Calculated properties

## amorphous oxide with a metal composition of In:Ga:Zn = 5:1:3, Zn atom (bonded to 4 O; 3.63 Å from the defect) at an O vacancy holding two H (charge 0; as two H on metals; the missing O was bonded to 3 In and 1 Ga; nearest metals Ga at 1.9 Å, In at 2.3 Å, In at 2.3 Å, In at 2.4 Å and In at 3.5 Å)
HSE06 on r²SCAN geometries results
remark: such values missed their lab check; a learned potential made the glass
electric quadrupole interaction constant C_Q(⁶⁷Zn): 31.2 MHz

## amorphous InGaZnO4 (cooled at 270 K/ps), In atom (with a share of the trapped electrons; neighbours O at 2.17, 2.24, 2.25 and 2.55 Å; nearest metal In at 2.86 Å; 0.99 Å from the defect) at an O vacancy (charge 0; the missing O was bonded to 2 In and 1 Ga; nearest metals In at 1.0 Å, In at 2.2 Å, Ga at 2.9 Å, Ga at 3.4 Å and Zn at 3.7 Å)
r²SCAN results
remark: such values missed their lab check, which had only other elements; a learned potential made the glass; the structure isn't a minimum in HSE06
¹¹⁵In quadrupolar coupling constant C_Q: -226 MHz
quadrupolar asymmetry: 0.40

## hydroxylated monoclinic ZrO₂ (1̄11) surface with a bridging OH density of 4.5 nm⁻², MoO2Cl2 adsorbed on a full inhibitor layer of aniline (bound by aniline + OH* → C6H6N* + H2O; 2.3 per nm²), 1.33 nm² of surface per supercell
transition-state theory on HSE06-D3(BJ)//r²SCAN+rVV10 results
remark: not checked against measurements; with estimated vibrations
Arrhenius activation energy for molecular desorption (400 °C): 2.24 eV
log10 k_des (k_des in s⁻¹) for desorption of the intact molecule at 250 °C: -2.9
log10 k_des (k_des in s⁻¹) for desorption of the intact molecule at 400 °C: 1.9
log10 k_des (k_des in s⁻¹) for desorption of the intact molecule at 550 °C: 5.0

## elementary step MoO₂Cl₂* + * → MoO₂Cl* + Cl* on Mo(321)
rev-vdW-DF2 results
remark: this method puts whole depositions too far uphill
ΔE_rxn (species adsorbed separately): -0.67 eV

## gas-phase reaction HfCpCl3 + Si(OH)2(OSiH3)2 → Hf(OSi(OH)(OSiH3)2)Cl3 + CpH, second reactant: a molecular model of a geminal silanol; surface modeled: silica
transition-state theory with Eckart tunneling on ωB97M-V//ωB97X-D3(BJ) results
remark: not checked against measurements; another of the model's groups binds in the highest saddle, which may lie too low; part of the path wasn't followed, so the barrier may be higher
log₁₀ reaction probability per collision (100 °C, high-pressure limit): -14.0
log₁₀ reaction probability per collision (200 °C, high-pressure limit): -12.9
log₁₀ reaction probability per collision (300 °C, high-pressure limit): -12.2
log₁₀ reaction probability per collision (400 °C, high-pressure limit): -11.6

## gaseous C2H3, name: vinyl radical
binary-encounter-Bethe (BEB) theory on Hartree-Fock orbitals with an ωB97M-V threshold results
peak value of the total electron ionisation cross-section Q_ion: 5.14 Å²

## c-silicon, point defect Cuᵢ, lowest-energy configuration for each charge state
DD-r²SCAN results
relaxation volume in charge state 0: 4.3 Å3
biaxial strain coefficient of the formation energy, (001) plane, tensile strain positive, charge state q = 0: -33 meV/%
dE_f/dε (uniaxial stress ∥ [110], tensile ε > 0, q = 0): -16 meV/%

## dissociation of SbO₂(OH) into SbO(OH) and O in the gas phase
ωB97M-V//ωB97X-D3(BJ) results
remark: not checked against measurements
BDE at 0 K: 2.06 eV

## gas-phase protolysis WOCl4 + (CH3)3CNH2 → WO((CH3)3CNH)Cl3 + HCl
PBE0-D3(BJ)//ωB97X-D3(BJ) results
remark: the same calculation in ωB97M-V missed its lab check on activation energies
298 K activation enthalpy for the singlet channel measured from the separated-reactant asymptote: 17.7 kJ mol⁻¹

## the gas-phase dissociative electron attachment e⁻ + Ru(CO)3(NH3) → Ru(CO)3⁻ + NH3
B2GP-PLYP-D3(BJ)//ωB97X-D3(BJ) results
remark: not checked against measurements
0 K thermochemical limit for the reaction: -0.42 eV

## cubic gallium phosphide
HSE06 results
shortest P–Ga distance around P (×4): 2.37 Å
spring constant along the P–Ga axis for each of the 4 nearest Ga atoms: 6.7 eV/Å²

## Cl-covered Si(001)-2×1, reaction SiH3(g) + Cl* → SiH3Cl(g) (abstraction by a radical) at a surface Ge atom next to Ge, slab model with a 2.36 nm² lateral cell
r²SCAN+rVV10 results
zero-point energy correction to the activation energy from the adsorbed state: 0.00 eV
difference in zero-point energy between the transition state and the separated reactants: 0.03 eV
change in zero-point energy on adsorption, before reaction: 0.03 eV
change in zero-point energy from the separated reactants to the separated products: 0.10 eV